Computed values

At the DFT-PBE level, Ga5InN6 (space group P2/m) (remark: doubtful: it includes the strain energy of another functional's geometry) shows a formation energy of 0.11 eV atom⁻¹. At the SevenNet-l3i5 (machine-learned potential) level, AgCrZrTe₄ (space group P2/m) shows a formation energy of -0.42 eV atom⁻¹.